Crystal; System; Functional; Remark; Hf-177 isotropic HFCC [MHz]; Axial part (A∥ − A_iso)/2 of the ¹⁷⁷Hf hyperfine tensor [MHz]
monoclinic hafnium oxide; Zr atom occupying a Hf lattice site next to an In atom occupying a Hf lattice site, charge 0, spin 1/2, about C1 symmetry, nucleus: Hf with 7 O at 2.05 to 2.24 Å, 2.11 Å from the atom with the most spin; DD-PBE0 on HSE06 geometries; the isotropic part lacks core polarization; -15.4; -0.62